DFT results

## second transition state of attack by aqueous HF with H<sub>3</sub>O⁺ on the SiO<sub>2</sub> model cluster Si(OH)<sub>2</sub>F-OSiH<sub>3</sub> (Si–O cleavage pathway), 3 further explicit waters, etchant at 1 mol/L, its parts already together, associative path; at this point: H transfer
B3LYP-D4/C-PCM results
interatomic distance r(Si-O) for the bond to the departing group: 1.801 Å
magnitude of the unstable-mode frequency: 360 1/cm

## third transition state in the aqueous cleavage of the Si-O bond of Si(OH)3-OSn(OH)3 (a cluster model of a silicate of Sn) by HF2⁻, 3 further explicit waters, etchant at 1 mol/L, associative path; at this point: 3 H transfers
B3LYP-D4/C-PCM results
interatomic distance r(Si-O) for the bond to the departing group: 1.650 Å
magnitude of the unstable-mode frequency: 573 1/cm

## the first transition state in the aqueous cleavage of the Si-O bond of SiF3-OSi(OH)2F (a cluster model of SiO2) by HF2⁻, 3 further explicit waters, etchant at 1 mol/L, associative path; at this point: Si-F forms and H transfer
B3LYP-D4/C-PCM results
interatomic distance r(Si-O) for the bond to the departing group: 1.593 Å
magnitude of the unstable-mode frequency: 179 1/cm
incipient Si–F bond length: 2.267 Å
entering group–reaction centre–leaving group angle: 83 degrees

## third intermediate in the aqueous cleavage of the Si-O bond of Si(OH)2F-OSiH3 (a cluster model of SiO2) by water (helped by H3PO4), 3 further explicit waters, etchant at 1 mol/L, associative path; at this point: adduct
B3LYP-D4/C-PCM results
remark: a structure keeps a stray imaginary mode
interatomic distance r(Si-O) for the bond to the departing group: 1.931 Å

## intermediate in the aqueous cleavage of the Si-O bond of Si(CH3)2(CH2OC(O)(C(CH3)(=CH2)))-OCH2CH3 by OH⁻, 3 further explicit waters, etchant at 1 mol/L, associative path; at this point: adduct
B3LYP-D4/C-PCM results
interatomic distance r(Si-O) for the bond to the departing group: 1.831 Å

## reactant complex of the gas-phase ligand exchange Cu(acac)2 + SiH3N(CH3)2 → Cu(N(CH3)2)(acac) + SiH3OC(CH3)(CHC(CH3)(O)), doublet; acac: acetylacetonate
ωB97X-D3(BJ) results
distance between the Si and O atoms that become bonded in the reaction: 3.12 Å
bond order (Mayer) of the Si–O bond formed on going from reactants to products: 0.02

## second transition state in the aqueous cleavage of the Si-O bond of Si(OH)3-OSi(OH)3 (a cluster model of SiO2) by acid hydrolysis with H3O⁺, 4 further explicit waters, etchant at 1 mol/L, associative path; at this point: H transfer
B3LYP-D4/C-PCM results
interatomic distance r(Si-O) for the bond to the departing group: 1.849 Å
magnitude of the unstable-mode frequency: 343 1/cm

## first transition state in the aqueous cleavage of the Si-O bond of Si(CH3)3-OSiH3 (a cluster model of a low-k organosilicate) by HO2⁻ (keeping its O-O bond), 3 further explicit waters, etchant at 1 mol/L, associative path; at this point: Si-O forms
B3LYP-D4/C-PCM results
interatomic distance r(Si-O) for the bond to the departing group: 1.764 Å
magnitude of the unstable-mode frequency: 68 1/cm
incipient Si–O bond length: 2.266 Å
entering group–reaction centre–leaving group angle: 174 degrees

## second intermediate in the aqueous cleavage of the Si-O bond of SiF2-O in the ring SiF2O(SiH2O) (a cluster model of strained SiO2) by HF, 3 further explicit waters, etchant at 1 mol/L, associative path; at this point: adduct
B3LYP-D4/C-PCM results
interatomic distance r(Si-O) for the bond to the departing group: 1.731 Å

## fourth transition state in the aqueous cleavage of the Si-O bond of SiF3-OSiH3 (a cluster model of SiO2) by HO2⁻ (keeping its O-O bond), 3 further explicit waters, etchant at 1 mol/L, associative path; at this point: 3 H transfers
B3LYP-D4/C-PCM results
interatomic distance r(Si-O) for the bond to the departing group: 1.791 Å
magnitude of the unstable-mode frequency: 497 1/cm

## first transition state in the aqueous cleavage of the Si-O bond of Si(OH)3-OC2H5 (a cluster model of deposited SiO2) by HF2⁻, 3 further explicit waters, etchant at 1 mol/L, associative path; at this point: Si-F forms and H transfer
B3LYP-D4/C-PCM results
interatomic distance r(Si-O) for the bond to the departing group: 1.678 Å
magnitude of the unstable-mode frequency: 137 1/cm
incipient Si–F bond length: 2.136 Å
entering group–reaction centre–leaving group angle: 178 degrees

## second transition state for Si–O bond breaking in SiO<sub>2</sub> etching by liquid water (cluster model SiF<sub>3</sub>-OSi(OH)<sub>2</sub>F), 3 further explicit waters, in pure water, associative path; at this point: H transfer
B3LYP-D4/C-PCM results
interatomic distance r(Si-O) for the bond to the departing group: 1.650 Å
magnitude of the unstable-mode frequency: 516 1/cm

## the first intermediate in the aqueous cleavage of the Si-O bond of Si(CH3)(OH)2-OSiH3 (a cluster model of a low-k organosilicate) by HF with H3PO4, 3 further explicit waters, etchant at 1 mol/L, its parts already together, associative path; at this point: adduct
B3LYP-D4/C-PCM results
interatomic distance r(Si-O) for the bond to the departing group: 1.792 Å
Si-F bond length (entering group): 1.803 Å
angle θ between the newly formed bond and the bond to the leaving group (LG): 173 degrees

## intermediate in the aqueous cleavage of the Si-O bond of Si(SiH3)3-OH (a cluster model of silicon) by HF, 3 further explicit waters, etchant at 1 mol/L, associative path; at this point: adduct
B3LYP-D4/C-PCM results
interatomic distance r(Si-O) for the bond to the departing group: 1.873 Å
Si-F bond length (entering group): 1.848 Å
angle θ between the newly formed bond and the bond to the leaving group (LG): 177 degrees

## gaseous Si(OH)⁻, triplet, anion of: hydroxosilicon
ωB97X-D3(BJ) results
Si–O distance: 1.750 Å

## TS2 structure on the Si–O cleavage pathway of Si(OH)<sub>2</sub>F-OSi(OH)<sub>3</sub> (a molecular model of SiO<sub>2</sub>) reacting with NH<sub>3</sub> in water, 3 further explicit waters, etchant at 1 mol/L, associative path; at this point: Si-O forms
B3LYP-D4/C-PCM results
interatomic distance r(Si-O) for the bond to the departing group: 1.683 Å
magnitude of the unstable-mode frequency: 60 1/cm
incipient Si–O bond length: 2.953 Å
entering group–reaction centre–leaving group angle: 73 degrees